First-principles data

| Compound | Symmetry | System | observed | Method | Remark | Result |
|---|---|---|---|---|---|---|
| GeTi$_3$O$_8$ | C2 | - | - | DFT-PBEsol | - | mean atomic volume 23 A^3/atom |
| lead hafnium titanium oxide Pb$_2$HfTiO$_6$ | I4/m | - | - | DFT-PBE | - | mass density 9.199 g cm⁻³; ⟨d$_{NN}$⟩ 2.137 Å; unit cell dimension a 5.710 Å; lattice parameter c 8.159 Å; average Hf-site bond length (6 nearest neighbors) 2.089 Å |
| NbMo2ReS8 | P-6m2, #187 | (0001) biaxial strain, ε = -0.8% | - | PBE+D3(BJ) | - | electronic DOS in a window of about ±0.4 eV centered on the Fermi energy 0.399 states/eV per atom; electron spin polarization in an energy window around E$_F$ 8.85 %; energy relative to the unstrained structure 1.879 meV atom⁻¹; average in-plane stress (tensile positive) -1.785 GPa |
| Hf3ZrO8 | P-4m2 | - | - | DFT-PBEsol | - | unit cell dimension a 3.561 Å; lattice parameter c 10.29 Å; mass density 9.611 g cm⁻³; ⟨d$_{NN}$⟩ 2.062 Å |
| CuBiO2 | P4mm | - | - | PBE+D3(BJ) | - | elastic stiffness c13 39.68 GPa; elastic stiffness c33 66.49 GPa; elastic stiffness c44 10.53 GPa; Poisson's ratio from the Hill-averaged bulk and shear moduli 0.362; isotropic aggregate V$_P$ 3.289 km/s; transverse acoustic velocity v$_T$ in polycrystalline form 1.528 km/s |
| lead gallium oxide PbGa$_2$O$_4$ | Cc | (001) in-plane biaxial strain of +1.5%, no out-of-plane cell relaxation | - | DFT-PBE | - | ⟨d$_{NN}$⟩ 1.933 Å; shortest Pb nearest-neighbour distance 2.303 Å; largest Pb–ligand distance in the first coordination shell 2.444 Å |
| cubic VO | - | (110) in-plane biaxial strain of +3%, no out-of-plane cell relaxation | - | AM05 | - | net spin moment 0.0 μ_B/atom |
| aluminum tantalum oxide AlTaO$_4$ | P$\bar{4}$m2 | under 4 GPa pressure | - | LAK | - | calculated min. direct gap 3.796 eV |
| Au-Ag-Sn compound Au$_3$Ag$_3$Sn$_2$ | Pmm2 | -1.6% [010] uniaxial strain | - | DFT-PBEsol | - | largest Ag–ligand distance in the first coordination shell 3.108 Å; mean strain normal to the load axis 0.663 % |
| rubidium lithium magnesium fluoride RbLiMgF$_4$ | P4/mmm | under 4 GPa pressure | - | DFT-PBEsol | - | unit cell dimension a 3.818 Å; lattice parameter c 6.540 Å; mass density 3.357 g cm⁻³; ⟨d$_{NN}$⟩ 2.069 Å; shortest Li nearest-neighbour distance 1.909 Å; largest Li–ligand distance in the first coordination shell 1.909 Å |
| Al$_4$N$_3$F$_3$ | C2 | (001) in-plane biaxial strain of -1% | - | DFT (r2SCAN) | - | calculated energy band gap 3.8 eV |
| scandium indium aluminum nitride Sc$_3$InAlN$_5$ | R3m | (0001) in-plane biaxial strain of +2.4% | - | DFT (LDA) | - | lattice strain Δd/d$_0$ of the (0001) planes -1.210 % |
| VAlO3 | R32 | +1.5% biaxial strain in the (0001) plane, other dimensions held | - | AM05 | - | net spin moment 0.4 μ_B/atom |
| Mn-Fe-Ni compound MnFe$_2$Ni$_9$ | Cmmm | (001) in-plane biaxial strain of -1.5%, no out-of-plane cell relaxation | - | DFT-PBEsol | - | calculated energy band gap 0.0 eV |
| AlB$_3$N$_3$P | P3m1 | - | - | PBE+D3(BJ) | - | lowest zone-center optical phonon frequency (negative if imaginary) 86.07 cm⁻¹ |
| lead titanium tantalum oxide Pb$_2$TiTaO$_6$ | P4/mmm | - | - | DFT (LDA) | - | electronic DOS in a window of about ±0.2 eV centered on the Fermi energy 0.291 states/eV per atom |
| ZnGeS2 | R-3m | - | - | DFT-PBEsol | - | formation energy per atom -0.4 eV/atom |
| nickel arsenide NiAs$_2$ | Fm$\bar{3}$m | - | - | DFT-PBEsol | - | formation energy per atom -0.2 eV/atom |
| lead bismuth hafnium oxide PbBi$_2$HfO$_6$ | R32 | under 6 GPa pressure | - | mBJ | - | hole effective mass (harmonic mean over directions) 0.705 m₀ |
| L10 FePd | - | - | a = 2.73, c = 3.73 Å (L1_0, small primitive tetragonal cell) | DFT-PBEsol | - | mass density 10.22 g cm⁻³; ⟨d$_{NN}$⟩ 2.645 Å; unit cell dimension a 2.664 Å; lattice parameter c 3.712 Å; average Pd-site bond length (12 nearest neighbors) 2.651 Å |
| Ag6Al5GaO12 | P-31m | - | - | DFT (r2SCAN) | doubtful | hole effective mass (harmonic mean over directions) 5.927 m₀ |
| hafnium zirconium titanium sulfide Hf$_2$ZrTiS$_8$ | P2/m | +1.5% [010] uniaxial strain | - | DFT-PBE | - | calculated energy band gap 0.4 eV |
| WMoSe3Te | P3m1 | +1% biaxial strain in the (0001) plane | - | PBE+D3(BJ) | - | lattice strain Δd/d$_0$ of the (0001) planes -0.399 % |
| titanium manganese silicide TiMnSi$_2$ | P2$_1$ | -0.5% [001] uniaxial strain | - | DFT-PBEsol | - | net spin moment 0.1 μ_B/atom |